Calculated properties

| compound | method | remark | Gibbs energy of reaction at 500 K and 1 bar [kJ/mol] | Gibbs energy of reaction at 700 K and 1 bar [kJ/mol] |
|---|---|---|---|---|
| gas-phase reaction [AgMe]2 → 2 AgMe | ωB97M-V//PBE0-D3(BJ) | not checked against measurements | 22 | -2 |
| gas-phase reaction [AlMeCl2]2 → 2 AlMeCl2 | ωB97M-V//PBE0-D3(BJ) | - | 30 | -9 |